Calculated properties

- MnTe4Ti (P-3m1): r²SCAN DOS near E_F (about ±0.4 eV) 0.461 states/eV per atom, near-E_F spin polarization 44.66 %, largest local spin magnetic moment μ_spin 3.627 μ_B
- InMg2Ni3 (P6_3/mmc), neutral vacant In site, simulation box of 36 atoms: r²SCAN DOS near E_F (about ±0.4 eV) 0.753 states/eV per atom